DFT results

- orthorhombic PtSi (space group Pnma), MnP-type structure, axes b < a < c, in tension along [100], other stresses relaxed: r2SCAN (remark: in r2SCAN the structure is unstable, or nearly so, even before it's strained) deformation energy ΔE at 12.5% strain in tension 79.1 meV per atom, deformation energy ΔE at 13.8% strain in tension 89.8 meV per atom, deformation energy ΔE at 15% strain in tension 100.0 meV per atom
- cubic NZr (space group Fm-3m), in tension along [210], other stresses relaxed: r2SCAN deformation energy ΔE at 15% strain in tension 226.7 meV per atom, deformation energy ΔE at 17.5% strain in tension 283.1 meV per atom, deformation energy ΔE at 20% strain in tension 338.1 meV per atom
- cubic GaN (space group F-43m), in tension along [110], other stresses relaxed: r2SCAN deformation energy ΔE at 1% strain in tension 1.0 meV per atom, deformation energy ΔE at 2.5% strain in tension 6.3 meV per atom, deformation energy ΔE at 5% strain in tension 23.7 meV per atom, deformation energy ΔE at 7.5% strain in tension 50.7 meV per atom, deformation energy ΔE at 10% strain in tension 85.6 meV per atom, deformation energy ΔE at 12.5% strain in tension 126.7 meV per atom
- orthorhombic NiSi (space group Pnma), MnP-type structure, axes b < a < c, in uniaxial strain normal to (001), lateral lattice held: r2SCAN (remark: the structure may change to another form before the highest stress; past the first instability in r2SCAN) deformation energy ΔE at 20.2% strain in tension 234.5 meV per atom, deformation energy ΔE at 21% strain in tension 246.8 meV per atom, deformation energy ΔE at 21.8% strain in tension 259.1 meV per atom, deformation energy ΔE at 22.5% strain in tension 271.6 meV per atom, deformation energy ΔE at 24% strain in tension 297.3 meV per atom, deformation energy ΔE at 27% strain in tension 353.7 meV per atom